Calculated properties

formula & system & method & remark & energy of the unreacted molecule adjacent to the bond vs. the isolated molecule and guest-free glass [eV] \\
\hline
a-GeSe$_2$ & reaction Ge-Se + H2S → Ge-SH + H-Se of one molecule with one Ge-Se bond, attack at the Ge of one GeSe4 unit, 2.36 Å bond taken as typical, leaving Se shared by 2 Ge with a bridging angle of 102° & PBE0-D3(BJ) on r²SCAN+rVV10 geometries & not checked against measurements; a learned potential made the glass & 0.22 \\
borosilicate glass (BSG) with 4 B atoms per 15 Si atoms (Si$_{30}$B$_8$O$_{72}$ cell) & reaction B-O + H2 → B-H + H-O of one molecule with one B-O bond, one representative 1.36 Å B–O bond in a 125° B–O–Si linkage, with 3 O ligands on the attacked B and 1 B and 1 Si on the leaving O & rev-vdW-DF2 on r²SCAN+rVV10 geometries & not checked against measurements; the glass is a bond-switching model & -0.15 \\
a-Hf$_2$Si$_2$O$_5$N$_2$ & reaction Si-O + NH3 → Si-NH2 + H-O of one molecule with one Si-O bond, for one 1.65 Å bond taken as typical, between an attacked Si with 2 O and 2 N nearest neighbours and a leaving O with 1 Si and 2 Hf at 85° and 133° to the bond & r²SCAN on r²SCAN+rVV10 geometries & not checked against measurements; a learned potential made the glass; other bonds change too; the search is unsure in glasses with a metal; includes a lasting rearrangement of the glass & 1.27 \\
a-La$_2$Si$_2$O$_7$ & reaction La-O + H2 → La-H + H-O of one molecule with one La-O bond, at one 2.36 Å bond selected for low transition-state and product energies, attacked La coordinated by 7 O, leaving O by 3 La, La–O–La angles of 109° and 110° to the breaking bond & rev-vdW-DF2 on r²SCAN+rVV10 geometries & not checked against measurements; a learned potential made the glass; the search is unsure in glasses with a metal & 0.08 \\
a-CaMgSi$_2$O$_6$ & reaction Ca-O + H2 → Ca-H + H-O of one molecule with one Ca-O bond, a single representative Ca–O bond, 2.47 Å, whose attacked Ca has 5 O nearest neighbours and whose leaving O has 1 Si, 2 Mg and 1 Ca at angles of 92°, 97° and 117° to it & r²SCAN+rVV10 & not checked against measurements; a learned potential made the glass; the search is unsure in glasses with a metal; includes a lasting rearrangement of the glass & 0.00 \\
Si$_{44}$O$_{66}$ model of amorphous SiOₓ with x = 1.5 & reaction Si-O + H2 → Si-H + H-O of one molecule with one Si-O bond, for a representative 1.63 Å Si–O bond, attacked Si coordinated by 3 O and 1 Si, leaving O by 2 Si, Si–O–Si angle 146° & PBE0-D3(BJ) on r²SCAN+rVV10 geometries & not checked against measurements; the glass is a bond-switching model & -0.11 \\
a-HfSiO$_4$ & reaction Hf-O + H2S → Hf-SH + H-O of one molecule with one Hf-O bond, for one representative 2.06 Å Hf–O bond, attacked Hf coordinated by 6 O, leaving O by 3 Hf, at 111° and 115° to the breaking bond & r²SCAN+rVV10 & not checked against measurements; a learned potential made the glass; other bonds change too; the search is unsure in glasses with a metal & 0.78 \\
hydrogenated amorphous silicon carbonitride (a-SiCN:H, 21 at.% H, Si$_{46}$N$_{32}$C$_{26}$H$_{28}$ cell) & reaction Si-H + HCl → Si-Cl + H2 of one molecule with one Si-H bond, local environment of one typical 1.49 Å bond: 1 H, 1 N and 2 C around the attacked Si, 1 Si on the leaving H & r²SCAN+rVV10 & not checked against measurements; the glass is a bond-switching model; other bonds change too; this glass's gap and easiest reactions may be those of defects & 0.71 \\
a-Al$_2$SiO$_5$ & reaction Al-O + HBr → Al-Br + H-O of one molecule with one Al-O bond, at one 1.92 Å bond selected for low transition-state and product energies, attacked Al coordinated by 5 O, leaving O by 3 Al, Al–O–Al angles of 124° and 127° to the breaking bond & PBE0-D3(BJ) on r²SCAN+rVV10 geometries & not checked against measurements; a learned potential made the glass; the search is unsure in glasses with a metal & -0.62 \\
B- and P-doped silica glass with B:P:Si = 3:2:14 (simulated as Si$_{28}$B$_6$P$_4$O$_{75}$) & reaction Si-O + H2S → Si-SH + H-O of one molecule with one Si-O bond, for one 1.62 Å Si–O bond chosen for its low-energy transition state, attacked Si coordinated by 4 O, leaving O by 2 Si, Si–O–Si angle 144° & rev-vdW-DF2 on r²SCAN+rVV10 geometries & not checked against measurements; the glass is a bond-switching model & -0.28 \\
amorphous Al3O3N & reaction Al-N + H2 → Al-H + H-N of one molecule with one Al-N bond, at one 1.89 Å bond picked as typical, with the attacked Al bonded to 1 O and 3 N, and the leaving N to 4 Al at angles of 82°, 88° and 114° to the bond & r²SCAN on r²SCAN+rVV10 geometries & not checked against measurements; a learned potential made the glass; the search is unsure in glasses with a metal & 2.22 \\
a-TiSi$_2$O$_6$ & reaction Si-O + NH3 → Si-NH2 + H-O of one molecule with one Si-O bond, attack at the Si of one SiO4 unit, 1.61 Å bond taken as typical, leaving O shared by 2 Si with a bridging angle of 134° & PBE0-D3(BJ) on r²SCAN+rVV10 geometries & not checked against measurements; a learned potential made the glass; other bonds change too; the search is unsure in glasses with a metal; counted from a lower form of the glass & -0.99 \\